{"compound": "InGa4PBi4", "space_group": "R3m", "system": "in the InGa4PSb4 lattice", "method": "HSEsol", "calculated Eg [eV]": 0.0}
{"compound": "TiFe2In", "space_group": "Fm-3m", "method": "PBEsol+DMFT", "calculated Eg [eV]": 0.0}
{"compound": "TiCuZnGa", "space_group": "Pmmm", "method": "HSE12s", "calculated Eg [eV]": 0.0}
{"compound": "15R-SiC", "space_group": "R3m", "system": "at 20 GPa", "observed": "SiC (15R, R3m) at ambient pressure: band gap 3.0 eV (indirect)", "method": "mTASK", "calculated Eg [eV]": 2.7}